Computed values

H interstitial at the SiO2/Si0.75Ge0.25(110) interface (Si0.75Ge0.25 strained to Si), 8.5 Å into the Si0.75Ge0.25 from interface 2, bonded to 2 Si at charge +1, bonded to 1 Si at charge -1
functional: r²SCAN
remark: one site in one model; shallow levels aren't counted
thermodynamically stable charge state for EF at the Si0.75Ge0.25 valence band maximum: 1 e
equilibrium charge state with EF at the conduction band edge of Si0.75Ge0.25: -1 e

C on Si's site with added H near the interface of HfO2/SiO2 on Si0.75Ge0.25(001) strained to Si, 3.1 Å into the Si0.75Ge0.25 from interface 1, the upper (001) face of Si0.75Ge0.25 against SiO2
functional: r²SCAN
remark: one site in one model; shallow levels aren't counted
thermodynamically stable charge state for EF at the Si0.75Ge0.25 valence band maximum: 0.00 e
equilibrium charge state with EF at the conduction band edge of Si0.75Ge0.25: -1 e

N on Si's site near the interface of pseudomorphic Si0.75Ge0.25 on Si(001), 3.7 Å into the Si from interface 1
functional: HSE06
remark: one site in one model; shallow levels aren't counted
thermodynamically stable charge state for EF at the Si0.75Ge0.25 valence band maximum: 1 e
equilibrium charge state with EF at the conduction band edge of Si0.75Ge0.25: -1 e